First-principles data

VPt4Pd2 [C2/m], neutral V-on-Pt antisite (next to 3 Pd, 8 Pt and 1 V), 28-atom cell, from the pure elements; HSE (remark: doubtful: it includes the strain energy of another functional's geometry); E_form -1.20 eV
Cu8Sb [I4/mmm], neutral B in an interstitial position, 27-atom cell, Cu-rich growth conditions; HSE (remark: doubtful: it includes the strain energy of another functional's geometry); E_form 2.08 eV